Computed values

tetragonal MgPt5As in P4/mmm by DFT-r2SCAN => distance between the nearest platinum and arsenic atoms 2.52 Å, distance between the nearest magnesium and platinum atoms 2.79 Å
V5Fe6Ga in Immm by DFT-r2SCAN => mean Bader effective charge Q_B of V 0.83 e, mean Bader effective charge Q_B of Fe -0.64 e, mean Bader effective charge Q_B of Ga -0.31 e